Simulation summary

aluminum nitride (AlN), point defect Asᵢ, -1 charge state, 1 × 10²⁰ defects per cm³, excluding scattering by free carriers, isotropic average
functional: r2SCAN + T-matrix and Boltzmann transport
remark: this method missed its lab check on dopants that give free carriers; the defect's scattering is probably a little low; rough, as an atom is too loosely held to be harmonic
LTC at 300 K with the defect modelled as massless and altering only the interatomic force constants: 81.3 W/m·K

WO3 in P21/c, C on W's site, with the pure elements as reservoirs
functional: r2SCAN with HSE06 band edges
remark: not checked against measurements
defect formation energy E^f for a mid-gap Fermi level: 7.66 eV
q minimizing the formation energy E_f(q) at EF = Eg/2 above the VBM: 2 e